Calculations on RuO₄ adsorbed on amorphous SiO₂ with 2.1 OSiMe3 and 2.1 OH per nm² (intact molecule, surface coverage 0.69 nm^-2) with rev-vdW-DF2//r2SCAN+rVV10 (remark: not checked against measurements; distant slab atoms move, so it may depend on the cell's size; one small patch, and a learned potential made the glass; the surface is metastable, as it has a lower form; at best metastable, as a reacted form is lower in r2SCAN+rVV10) yield a ΔE_ads (negative means binding) of -0.41 eV.
With rev-vdW-DF2, we obtain for butanal adsorbed on Ru(0001), with a full layer of H in fcc hollows (coverage 0.99 per nm², intact) (remark: not checked against measurements; at best metastable, as a reacted form is lower in r2SCAN+rVV10) a ΔE_ads (negative means binding) of -0.42 eV.
With RPBE-D3//r2SCAN+rVV10, we obtain for W(CO)₆ on (2×1) Si₀.₅Ge₀.₅(100) with the dimer dangling bonds saturated by chlorine, one Cl per dimer atom (intact molecule, surface coverage 0.82 nm^-2) (remark: not checked against measurements; one random arrangement of the alloy) a ΔE_ads (negative means binding) of -0.32 eV.
Calculations on Si₂H₆ on Si(100)-(2×1) with each dimer atom capped by a single H (intact molecule, surface coverage 0.85 nm^-2) with r2SCAN+rVV10 (remark: not checked against measurements) yield a ΔE_ads (negative means binding) of -0.34 eV.
With RPBE-D3//r2SCAN+rVV10, we obtain for EtSH adsorbed on fluorinated monoclinic ZrO2(-111), with 18.0 F per nm² (intact molecule, surface coverage 0.75 nm^-2) (remark: not checked against measurements; the surface is metastable, as it has a lower form; a bond of the surface opens) a ΔE_ads (negative means binding) of -0.67 eV.
Calculations on EtI adsorbed on β-Si3N4(0001) with 6.0 NH2 and 6.0 NH per nm² (intact molecule, surface coverage 0.67 nm^-2) with rev-vdW-DF2//r2SCAN+rVV10 (remark: not checked against measurements) yield a ΔE_ads (negative means binding) of -0.40 eV.
With r2SCAN+rVV10//rev-vdW-DF2, we obtain for BH₂N(CH₃)₂/W(110) (remark: the same calculation in rev-vdW-DF2 missed its lab check) a binding energy to the surface (negative if bound) of -3.13 eV and a formation energy relative to BH₃(g), NH₃(g), CH₄(g) and H₂(g) of -2.65 eV.
With optB88-vdW//rev-vdW-DF2, we obtain for CpH adsorbed on Al-terminated Al3Ti(110) (remark: the same calculation in rev-vdW-DF2 missed its lab check) a binding energy to the surface (negative if bound) of -0.87 eV and a formation energy relative to CH₄(g) and H₂(g) of 5.11 eV.
With rev-vdW-DF2, we obtain for AlH(CH₃)Cl(ads) on NiAl(110) with Al/Ni termination (remark: this method missed its lab check) a binding energy to the surface (negative if bound) of -1.94 eV and an energy of formation from Al(s), CH₄(g), HCl(g) and H₂(g) of -1.97 eV.
With optB88-vdW//rev-vdW-DF2, we obtain for adsorbed H₂ on Si-terminated Mo₃Si(110) (remark: the same calculation in rev-vdW-DF2 missed its lab check) a binding energy to the surface (negative if bound) of -0.32 eV.
Calculations on N(CH3)3 adsorbed on Al-terminated RuAl(100) with r2SCAN+rVV10//rev-vdW-DF2 (remark: the same calculation in rev-vdW-DF2 missed its lab check) yield a binding energy to the surface (negative if bound) of -1.07 eV and an E_form (ref. CH₄(g), NH₃(g), H₂(g)) of 1.89 eV.
With optB88-vdW//rev-vdW-DF2, we obtain for MoOCl2 adsorbed on Mo(321) (remark: the same calculation in rev-vdW-DF2 missed its lab check; some starts fell apart, so it may be short-lived) a binding energy to the surface (negative if bound) of -6.18 eV and an energy of formation from Mo(s), HCl(g), H₂O(g) and H₂(g) of -5.40 eV.
With HSE06-D3//r2SCAN+rVV10, we obtain for Hf(MeCp)2Me(OMe) adsorbed on 4H-SiC(0001), with one OH on each top Si atom (intact molecule, surface coverage 0.56 nm^-2) (remark: not checked against measurements; an idealized termination) a ΔE_ads (negative means binding) of -0.78 eV.
With RPBE//rev-vdW-DF2, we obtain for TiF3 adsorbed on Si-terminated C49-TiSi2(021) (axes a < c < b) (remark: the same calculation in rev-vdW-DF2 missed its lab check; the surface itself rearranges) a binding energy to the surface (negative if bound) of -1.24 eV and a formation energy E_f with respect to solid titanium and gaseous HF and H₂ of -4.61 eV.
Calculations on HNMe2 adsorbed on bare monoclinic HfO2(-111) (coverage 0.76 per nm², intact) with RPA@PBEsol//r2SCAN+rVV10 (remark: not checked against measurements) yield a ΔE_ads (negative means binding) of -1.56 eV.
Calculations on ZnEt2 adsorbed on fluorinated bixbyite Y2O3(111), with 3.1 bridging F per nm² (coverage 0.52 per nm², intact) with RPBE-D3//r2SCAN+rVV10 (remark: not checked against measurements) yield a ΔE_ads (negative means binding) of -0.90 eV.
With r2SCAN+rVV10//rev-vdW-DF2, we obtain for CH3CH2CHCH2 adsorbed on Si-terminated PtSi(011) (axes b < a < c) (remark: the same calculation in rev-vdW-DF2 missed its lab check) a binding energy to the surface (negative if bound) of -2.17 eV and a formation energy relative to CH₄(g) and H₂(g) of 1.72 eV.
Calculations on atomic Cl adsorbed on Ir(111), with a quarter layer of O in fcc hollows (2×2) (0.98 adsorbates per nm²) with rev-vdW-DF2 (remark: not checked against measurements) yield a ΔE_ads (negative means binding) of -2.99 eV and an adsorption energy relative to ½ Cl₂ of -1.57 eV.
Calculations on EtCOOH adsorbed on bare Rh(111) (coverage 1.01 per nm², intact) with r2SCAN+rVV10 (remark: this method missed its lab check) yield a ΔE_ads (negative means binding) of -1.07 eV.
With r2SCAN+rVV10//rev-vdW-DF2, we obtain for C2H4 adsorbed on Co/Si-terminated CoSi(100) precovered with 15.4 Si per nm² (1.17 nm² cell) (remark: the same calculation in rev-vdW-DF2 missed its lab check on clean surfaces; the surface itself rearranges; the slab's lower magnetic state isn't used) a binding energy to the surface (negative if bound) of -1.96 eV and a change in E_ads with respect to the pristine surface (positive = less strongly bound) of -0.49 eV.
With HSE06-D3//r2SCAN+rVV10, we obtain for Hf(NEtMe)4 adsorbed on bare α-Al2O3(0001) (coverage 0.73 per nm², intact) (remark: not checked against measurements) a ΔE_ads (negative means binding) of -6.43 eV.
Calculations on NH₂ on hydroxylated bixbyite In₂O₃(111) with 3.4 bridging OH per nm² (intact molecule, surface coverage 0.56 nm^-2) with rev-vdW-DF2//r2SCAN+rVV10 (remark: not checked against measurements; a self-trapped state could be lower; the gap nearly closes, so it's sensitive to the cell and method; a bond of the surface opens) yield a ΔE_ads (negative means binding) of -1.36 eV.
Calculations on AlMe2Cl adsorbed on hydroxylated tetragonal SrTiO3(001), SrO-ended, with 3.3 OH that bridge two Sr and 3.3 lattice OH per nm² (coverage 0.83 per nm², intact) with rev-vdW-DF2//r2SCAN+rVV10 (remark: not checked against measurements; partly dissociated, with a bond stretched by over 18%; the real surface's reconstruction is left out; counts from the monomer, though the vapour can be largely dimers; the surface is metastable, as it has a lower form) yield a ΔE_ads (negative means binding) of -2.70 eV.
With optB88-vdW//rev-vdW-DF2, we obtain for atomic Cl adsorbate on the Mo₅Si₃(110) surface with Si termination (remark: the same calculation in rev-vdW-DF2 missed its lab check) a binding energy to the surface (negative if bound) of -3.87 eV and a formation energy relative to HCl(g) and H₂(g) of -1.67 eV.
Calculations on SiHMe3 adsorbed on TiN(111), with a full layer of NH in the places of the next N (intact molecule, surface coverage 1.08 nm^-2) with vdW-DF2 (remark: not checked against measurements; an idealized termination) yield a ΔE_ads (negative means binding) of -0.41 eV.
Calculations on HCl on H-terminated Ge(111), all top-layer Ge dangling bonds capped by H (intact molecule, surface coverage 0.80 nm^-2) with ωB97M-V//r2SCAN+rVV10 (remark: not checked against measurements) yield a ΔE_ads (negative means binding) of -0.13 eV.
With RPBE//rev-vdW-DF2, we obtain for Sc(N(CH3)2)3 adsorbed on Al/Sc-terminated Al3Sc(111) (remark: the same calculation in rev-vdW-DF2 missed its lab check) a binding energy to the surface (negative if bound) of -0.75 eV and an energy of formation from Sc(s), CH₄(g), NH₃(g) and H₂(g) of 5.18 eV.
With r2SCAN+rVV10 in VASP, we obtain for TiCl₄ on a fluorinated rutile GeO₂(110) slab with 5.6 terminal and 5.6 bridging F per square nanometre (intact molecule, surface coverage 0.93 nm^-2) (remark: not checked against measurements; depends on the slab's thickness) a ΔE_ads (negative means binding) of -0.41 eV.
With r2SCAN+rVV10, we obtain for atomic O adsorbed on fluorinated anatase TiO2(101), with 5.2 terminal F and 5.2 bridging F per nm² (coverage 0.86 per nm²) (remark: not checked against measurements) a ΔE_ads (negative means binding) of -1.68 eV and an adsorption energy relative to ½ O₂ of 1.16 eV.
With r2SCAN+rVV10//rev-vdW-DF2, we obtain for CoAl(110) slab with Al/Co termination carrying adsorbed Al(acac)Cl₂ (acac: acetylacetonate) (remark: the same calculation in rev-vdW-DF2 missed its lab check; the slab's lower magnetic state isn't used) a binding energy to the surface (negative if bound) of -2.50 eV and an energy of formation from Al(s), CH₄(g), H₂O(g), HCl(g) and H₂(g) of -0.93 eV.
With rev-vdW-DF2//r2SCAN+rVV10, we obtain for N₂O over hydroxylated h-La₂O₃(0001) (hexagonal, 10.0 OH per nm²) (intact molecule, surface coverage 0.83 nm^-2) (remark: not checked against measurements; one of several forms of this termination; the surface is metastable, as it has a lower form) a ΔE_ads (negative means binding) of -0.24 eV.
With ωB97M-V//r2SCAN+rVV10, we obtain for XeF₂ on the AlN(0001) surface with 3/4 ML NH₂ and 1/4 ML NH₃ on the top Al atoms (intact molecule, surface coverage 1.00 nm^-2) (remark: not checked against measurements; the slab has an unscreened polarization field; at best metastable, as a reacted form is lower in r2SCAN+rVV10) a ΔE_ads (negative means binding) of -0.33 eV.